We ran PBE0-D3(BJ)//ωB97X-D3(BJ) on the gas-phase dissociative electron attachment e⁻ + GaFCl2 → GaCl2 + F⁻ (remark: not checked against measurements) and found that its thermodynamic threshold energy at 0 K is 1.77 eV.
When the gas-phase DEA channel GaBr3(thf) + e⁻ → GaBr2(thf)⁻ (weakly bound fragment complex) + Br (thf: tetrahydrofuran) is calculated with B2GP-PLYP-D3(BJ)//ωB97X-D3(BJ) (remark: not checked against measurements), the thermodynamic threshold energy at 0 K is 1.30 eV.
When the gas-phase dissociative electron attachment e⁻ + ZrF3(NMe2) → ZrF3⁻ + NMe2 is calculated with PBE0-D3(BJ)//ωB97X-D3(BJ) (remark: not checked against measurements), the thermodynamic threshold energy at 0 K is 2.86 eV.
When the gas-phase dissociative electron attachment e⁻ + HfCpMe3 → HfCpMe2 + CH3⁻ is calculated with B2GP-PLYP-D3(BJ)//ωB97X-D3(BJ) (remark: not checked against measurements), the thermodynamic threshold energy at 0 K is 3.41 eV.
We ran PBE0-D3(BJ)//ωB97X-D3(BJ) on the gas-phase dissociative ionization e⁻ + SnH(NMe2) → SnH⁺ + NMe2 + 2 e⁻ (remark: not checked against measurements) and found that its thermodynamic threshold energy at 0 K is 9.95 eV.
We ran PBE0-D3(BJ)//ωB97X-D3(BJ) on the gas-phase dissociative ionization e⁻ + SiF(OEt) → Si(OEt)⁺ + F + 2 e⁻ (remark: not checked against measurements) and found that its thermodynamic threshold energy at 0 K is 12.51 eV.
We ran PBE0-D3(BJ)//ωB97X-D3(BJ) on the gas-phase ion-pair formation e⁻ + ZrCl3(OiPr) → ZrCl2(OiPr)⁺ + Cl⁻ + e⁻ (remark: not checked against measurements) and found that its thermodynamic threshold energy at 0 K is 8.40 eV.
When the gas-phase ion-pair formation e⁻ + GeH2(py) → GeH2⁻ + pyridine⁺ + e⁻ (py: pyridine) is calculated with r²SCAN-D4//ωB97X-D3(BJ) (remark: not checked against measurements), the thermodynamic threshold energy at 0 K is 8.70 eV.